r2SCAN+rVV10 gives the reaction Na-O + H2O → Na-OH + H-O of one molecule with one Na-O bond in Na₂Si₂O₅ (amorphous) (at one 2.23 Å bond picked as typical, with the attacked Na bonded to 5 O, and the leaving O to 1 Si and 3 Na at angles of 97°, 97° and 134° to the bond, with the molecule beside it, before it reacts) (remark: a learned potential made the glass; other bonds change too) an attacked-Na Bader charge of 0.87 e, a Bader charge of the leaving oxygen of -1.61 e, a Bader charge q of the O from the incoming molecule of -1.35 e and a q_Bader(transferred H) of 0.61 e.